Si-N bond breaking by acid hydrolysis (H$_3$O⁺ in water, Si3N4 cluster model Si(NH$_2$)$_3$-NH$_2$) (plus 2 explicit H2O, etchant conc. 1 M, proceeding associatively) was studied in ωB97M-V/C-PCM//B3LYP-D4 (remark: this method missed its lab check; the change with temperature is unreliable; ωB97M-V's Si-N barriers are far below those from measured etch rates), where its lg(k/s⁻¹) per bond from Eyring theory at 80 °C and c(etchant) = 1 mol/L equals 8.5 and its lg(k/s⁻¹) per bond from Eyring theory at 160 °C and c(etchant) = 1 mol/L equals 9.6.

Mn on La's site in hexagonal La2O3 (P-3m1) (charge +2, spin 1, about C3v symmetry, nucleus: O with 1 Mn at 1.68 Å and 3 La at 2.72 to 2.85 Å, 1.68 Å from the atom with the most spin, mean of 3 alike) was studied in r2SCAN on HSE06 geometries (remark: in a test radical the isotropic part was over 25% off the all-electron value), where its isotropic part of the ¹⁷O hyperfine tensor equals -5.64 MHz and its ¹⁷O anisotropic HFCC A$_{aniso}$ (A∥ = A$_{iso}$ + 2A_aniso) equals -9.39 MHz.

A Cl atom (bonded to Hf; accepting 2 H bonds from N; one of 4 alike) of intact adsorbed HfCl4 on NH/TiN(111) (1 ML, bulk-continuation N sites) (at a coverage of 1.08/nm²) was studied in r2SCAN on r2SCAN+rVV10 geometries (remark: an idealized termination), where its ground-state Bader charge of Cl equals -0.66 e, its Cl Bader charge (core-hole state, incl. hole charge) equals 0.03 e and its gain in QTAIM electron population of the adsorbate due to the core hole (exaggerates the charge transfer) equals 0.39.

Within r2SCAN, ruthenium (No. 225) (under uniaxial compression along [111], all other stress components relaxed) (remark: not checked against measurements; approximate; only a few wavevectors were tested) is found to have a σ$_{true}$ at first loss of stability (by phonon softening) of 37.5 GPa and a compressive engineering strain at first instability of 5.2 %.

The Al_Si–Al_Si defect pair in nickel monosilicide (No. 62) (MnP structure, 96-atom host supercell) was studied in r2SCAN, where its Al–Al distance in the lowest-energy configuration found equals 2.98 angstrom.

Within r2SCAN with a full core hole, an O atom (neighbours Zn at 2.05 Å (which has 4 O), In at 2.05 Å (5 O), Zn at 2.07 Å (4 O), In at 2.28 Å (5 O); 2.5 Å from the defect) at an O vacancy (charge +2; the missing O was bonded to 1 In and 3 Zn; nearest metals Zn at 2.0 Å, Zn at 2.0 Å, Zn at 2.3 Å, In at 2.7 Å and In at 3.3 Å) in a-InZnO (In:Zn = 2:1) (1 eV smearing, energy calibration from the experimental ZnO peak position) (remark: not checked against measurements; a learned potential made the glass) is found to have an O K-edge XANES peak height (absolute cross section, peak 1 of 3) of 0.83 Mb, a X-ray absorption cross-section σ at the 2nd of 3 O K-edge peaks of 0.84 Mb and an O K-edge XANES peak cross-section (peak 3 of 3) of 0.45 Mb.

Within r2SCAN+rVV10//rev-vdW-DF2, AlH$_3$(N(CH$_3$)$_3$) adsorbed on Al/Sc-terminated Al$_3$Sc(111) precovered with 3.4 N(CH$_3$)$_2$ per nm² (slab cell with a surface area of 1.16 nm²) (remark: the same calculation in rev-vdW-DF2 missed its lab check on clean surfaces; the layer rearranges into a higher form than its reference, and a lower one may exist; an adsorbed state may be short-lived; it may split as it lands) is found to have a ΔE$_{ads}$ relative to the clean surface (positive = weaker adsorption) of 1.03 eV.

Within DD-PBE0 on HSE06 geometries, the O–S complex (O$_\text{i}$–S$_\text{Ge}$) in diamond-cubic germanium (at the measured lattice, charge +1, spin 1/2, about C1 symmetry, nucleus: Ge with 3 Ge at 2.43 to 2.45 Å, with the most spin) is found to have a spin-up minus spin-down electron count in the atom's Voronoi cell of 0.333 electrons.

Al(CH$_3$)$_3$ on Al-terminated theta-phase CuAl$_2$(001) with a preadsorbed iodine density of 6.8 × 10¹⁴ atoms/cm² (slab cell with a surface area of 1.46 nm²) was studied in RPBE//rev-vdW-DF2 (remark: the same calculation in rev-vdW-DF2 missed its lab check on clean surfaces; the surface itself rearranges), where its E$_{ads}$ (negative if bound) equals 0.14 eV.

Si dangling bond with two Si and one O back bonds near the Si(001)/HfSiO$_4$ interface (0.6 Å into the Si from interface 2, the lower (001) face of Si against HfSiO4, total charge 0, reaction: Si-H + H2O → Si-OH + H2) was studied in r2SCAN (remark: one path at one site in one model; not checked against measurements), where its forward reaction barrier equals 1.54 eV, its reverse activation energy equals 1.39 eV and its reaction energy equals 0.15 eV.

Within r2SCAN, Cu diffusion along the Σ11 (113)[1$\bar{1}$0] symmetric tilt grain boundary in fcc Al (remark: this method missed its lab check) is found to have an energy of substitutional Cu above the most favourable Cu configuration there of 0.00 eV, a ΔE(Cu_Al–V_Al) vs. the lowest-energy Cu configuration there of 0.65 eV and an energy of the Cu interstitial/interstitialcy relative to the lowest-energy Cu configuration there of 0.34 eV.

Ge on Mo's site in MoC (P-6m2) (rich limits set by the pure elements or spontaneous vacancies, ignoring other compounds) was studied in optB86b-vdW on r2SCAN geometries (remark: not checked against measurements), where its solution energy of Ge under Mo-rich conditions, relative to bulk Ge equals 5.03 eV and its solution energy of Ge under C-rich conditions, relative to bulk Ge equals 4.58 eV.